CaAl2O4 (calcium monoaluminate) (space group P21/m, no. 11), Ga atom occupying a Ca lattice site, sublattice concentration 1/4 by DD-PBE0 -> theoretical occupied-unoccupied gap 2.838 eV, total magnetic moment per cell 1 Bohr magnetons, maximum site-projected spin moment 0.459 Bohr magnetons
In3GaAl2N6 (space group R3), neutral In vacancy, 24-atom cell by LDA -> theoretical occupied-unoccupied gap 0.182 eV
YbMgSn (space group P31m), neutral Yb-on-Mg antisite, 27-atom cell by HSE06 -> theoretical occupied-unoccupied gap 0.060 eV
Hg3Zn3S2Se4 (space group P3m1, no. 156), neutral Hg antisite on the Zn site (site 3 of 3), calculated in a cell of 48 atoms by LDA -> theoretical occupied-unoccupied gap 0.000 eV
ordered Hg0.25Zn0.75Se0.25Te0.75 (space group Amm2, no. 38), Al atom occupying a Zn lattice site (next to 1 Se and 3 Te), sublattice concentration 1/12 by SG4 -> theoretical occupied-unoccupied gap 0.000 eV
ordered Cs0.5K1.5MgPb (space group Pm, no. 6), Li atom occupying a Mg lattice site, sublattice concentration 1/8 by HSE06 (remark: doubtful: the step to a band edge, which was taken from another method's bands, may not hold here) -> theoretical occupied-unoccupied gap 0.000 eV
ordered HfSnS3.5Se0.5 (space group Pm, no. 6), Bi atom occupying a Sn lattice site (next to 4 S and 2 Se), sublattice concentration 1/4 by HSE06+D3(BJ) -> theoretical occupied-unoccupied gap 0.000 eV
In2Ga2AsSb3 (space group P3m1), Si substituting for As, 1 in 4 by HSE06 -> theoretical occupied-unoccupied gap 0.000 eV
CdSe (cadmium(II) selenide) (space group Fm-3m, no. 225), Sr atom occupying a Cd lattice site, sublattice concentration 1/16 by B1WC (remark: doubtful: the run may have ended in a false, metastable or unconverged electronic or spin state) -> theoretical occupied-unoccupied gap 0.000 eV
LiScPdSn (space group F-43m, no. 216), neutral missing Sn atom, calculated in a cell of 32 atoms by M06-SX -> theoretical occupied-unoccupied gap 0.056 eV
antifluorite Mg2Ge (space group Fm-3m), Ru substituting for Mg, 1 in 32 by r²SCAN -> theoretical occupied-unoccupied gap 0.000 eV
LaAg3Sb2 (space group P-3m1, no. 164) by HISS -> theoretical occupied-unoccupied gap 0.195 eV
ordered In0.5Ga0.5As0.5Sb0.5 (space group P-4m2, no. 115) by LDA -> theoretical occupied-unoccupied gap 0.000 eV
Ta2VO6 (space group P42/mnm, no. 136), Li atom occupying a Ta lattice site, sublattice concentration 1/8 by CAM-B3LYP (remark: not the ground state) -> theoretical occupied-unoccupied gap 5.137 eV, total magnetic moment per cell 8 Bohr magnetons, maximum site-projected spin moment 1.661 Bohr magnetons
Rb2Mn3S4 (space group Ibam, no. 72), neutral missing S atom, calculated in a cell of 36 atoms by SOGGA11 (remark: not the ground state) -> theoretical occupied-unoccupied gap 0.183 eV
2H-carborundum (space group P63mc, no. 186), W atom occupying a Si lattice site, sublattice concentration 1/36 by HSE06 -> theoretical occupied-unoccupied gap 1.404 eV, total magnetic moment per cell 2 Bohr magnetons, maximum site-projected spin moment 1.354 Bohr magnetons
ordered W0.5Mo0.5STe (space group P-3m1, no. 164), Br atom occupying a Te lattice site (site 2 of 2), doped with 25% bromine by HSE06 -> theoretical occupied-unoccupied gap 0.000 eV
Al7P5Sb2 (space group Cm), Ru substituting for Al (site 1 of 7), 1 in 21 by HSE06 -> theoretical occupied-unoccupied gap 0.000 eV
ordered In0.75Ga0.25As0.625Sb0.375 (space group Cm, no. 8), neutral missing Sb atom (site 1 of 3), calculated in a cell of 32 atoms by HSE06 -> theoretical occupied-unoccupied gap 0.000 eV
In2NP (space group Cm, no. 8), O atom occupying a P lattice site (site 3 of 3), sublattice concentration 1/9 by HSE06 -> theoretical occupied-unoccupied gap 0.000 eV
ordered In0.25Al0.75P0.75Sb0.25 (space group R3m, no. 160), Si atom occupying an Al lattice site (next to 4 P), sublattice concentration 1/12 by r²SCAN -> theoretical occupied-unoccupied gap 0.000 eV
Sr2HgPBi (space group P21/m, no. 11), neutral missing Sr atom (3-fold site), calculated in a cell of 30 atoms by AM05 -> theoretical occupied-unoccupied gap 0.000 eV
Mo3VSeTe7 (space group P3m1, no. 156) by LDA (remark: doubtful: the moment doesn't fit the electron count, so bands are partly filled on this k-mesh) -> theoretical occupied-unoccupied gap 0.000 eV
ZrSe2Br2 (space group C2/m, no. 12), Te atom occupying a Br lattice site, sublattice concentration 1/12 by rVV10 -> theoretical occupied-unoccupied gap 0.223 eV